monoclinic ZrO2, Os replacing Zr (Os_Zr), net spin 3 μB at charge +1 and 2 μB at charge 0
functional: DD-r2SCAN
generalised configuration coordinate offset ΔQ between the +1 and 0 charge states: 1.41 amu^½ Å
maximum displacement of any atom between the q = +1 and q = 0 geometries: 0.13 angstrom

W on Si's site in a stack of amorphous SiO2 between W(110) electrodes with 1.8 more O per nm², 2.2 Å from the electrode's outer plane at interface 1, at a site bonded to 4 O, 8.8×10¹³ per cm²
functional: DFT (PBEsol)
remark: one site in one model; the defect moves or rebonds away from this site; includes another atom's leaving its site
electron transfer to the electrode from the defect (QTAIM/Bader), number of electrons: -0.07
QTAIM atomic charge of W: 1.81 e

clean (101) facet of anatase-phase TiO2, ordered monolayer of the carboxylic acid C13H26O2 (R-COOH → RCOO* + H*, R = dodecyl, H* on a surface anion), 3.45 molecules per nm², 2 per cell
functional: rev-vdW-DF2
remark: this kind of calculation missed its lab check; such tilts were far too large
tail tilt ⟨θ⟩ from the surface normal: 52.5 °

bare CoSi2(111), ending in a Si-Co-Si trilayer, C atom (bonded to H, 2 C and Zr; one of 5 alike) of intact adsorbed ZrCp(NMe2)3, coverage 0.91 per nm²
functional: r2SCAN on r2SCAN+rVV10 geometries
remark: the hole is probably overscreened in this small cell; a charge-transfer final state, so the main line may lie higher
final-state Bader charge of C, including the core-hole charge: -1.29 e
Bader electrons gained by the adsorbate upon core-hole creation (overestimates the charge transfer): 0.78

a-InZnO (In:Zn = 1:3), O atom (of a hydroxyl; neighbours Zn at 2.05 Å (which has 4 O), Zn at 2.09 Å (4 O), Zn at 2.13 Å (5 O); H at 0.968 Å; 0.97 Å from the defect) at interstitial H (charge +1; as a hydroxyl; nearest metals Zn at 2.3 Å, Zn at 2.4 Å, Zn at 2.5 Å, Zn at 2.6 Å and Zn at 2.7 Å)
functional: LAK ΔSCF on r2SCAN geometries
remark: a learned potential made the glass; without the cell's charged background, about 0.2 eV higher per unit of positive charge
oxygen 1s core-level binding energy minus its mean value in the film without defects: 1.56 eV

Hf0.5Zr0.5O2:Ca (3.12 cat%) in the monoclinic P21/c phase with compensating V_O on 1.56% of sites, clamped to the polar phase's (111) plane at -1% biaxial strain, in its own lowest orientation, one quasi-random Zr16Hf15CaO63 cell
functional: HSE06 on r2SCAN+rVV10 geometries
remark: not checked against measurements; the monoclinic phase is strongly distorted
energy relative to the polar orthorhombic Pca2_1 film: 6.3 meV per formula unit

clean Ru(0001) surface, C atom (bonded to 3 H and N; one of 8 alike) of intact adsorbed Ta(NMe2)5, coverage 0.99 per nm²
functional: RPBE ΔSCF on r2SCAN+rVV10 geometries
remark: its lab check passed, but had no case like this; at best metastable, as a reacted form is lower
C 1s BE (vs. E_F, one-point calibration to experiment): 285.42 eV

hexagonal La2O3 (space group P-3m1, #164), native O interstitial paired with a native O interstitial (O_i–O_i), in its lowest form at each charge
functional: hybrid DFT (HSE06)
remark: not checked against measurements
(-2/-4) charge transition level above the VBM at -1.5% hydrostatic volume change: 2.098 eV
(-2/-4) charge transition level above the VBM at +1.5% hydrostatic volume change: 2.007 eV
(-2/-4) charge transition level above the VBM at -2% biaxial strain in the (001) plane: 2.047 eV
(-2/-4) charge transition level above the VBM at +2% biaxial strain in the (001) plane: 1.942 eV
(-2/-4) charge transition level above the VBM at -1% strain under uniaxial stress along [100], most favorable defect orientation: 1.991 eV
(-2/-4) charge transition level above the VBM at +1% strain under uniaxial stress along [100], most favorable defect orientation: 2.023 eV